We ran SevenNet-0 (machine-learned potential) on Co3FeMnNi3 [P-4m2] and found that its volume per atom is 11.0 A^3/atom.
When C2HgPbTi4 [P-6m2] (-1% biaxial strain in the (11-20) plane) is calculated with r²SCAN+rVV10, the DOS within ~0.2 eV of EF is 0.352 states/eV per atom.